Computed values

reduced-density amorphous InGaZnO4 (ρ = 5.24 g cm⁻³), O atom (bonded to 4 In at 2.14 to 2.22 Å), non-defective cell, melt-quench realization 6 by LAK on r2SCAN geometries (remark: such values missed their lab check; a learned potential made the glass; the sign means little, as η is near 1) -> quadrupole coupling C_Q of ¹⁷O 1.59 MHz